Computed values

amorphous InGaZnO4 (cooled at 3 K/ps), O atom (bonded to 1 In, 1 Ga and 2 Zn; 2.85 Å from the defect) at an O vacancy (charge +2; the missing O was bonded to 3 Ga; nearest metals Ga at 1.7 Å, Ga at 2.1 Å, Ga at 2.7 Å, Ga at 2.7 Å and In at 3.3 Å) / r2SCAN (remark: such values missed their lab check; a learned potential made the glass; includes a lasting rearrangement of the glass) / ¹⁷O quadrupolar coupling constant C_Q -2.62 MHz / asymmetry parameter η of the electric field gradient tensor 0.48